DFT results

| crystal | space group | theory | remark | enthalpy of mixing ΔH_mix from the C222 end members Hf2CoNi3Si4 and Zr2CoNi3Si4 [meV per atom] |
|---|---|---|---|---|
| HfZrCoNi3Si4 | P2, #3 | DFT (LDA) | doubtful: it includes the strain energy of another functional's geometry | 0.467 |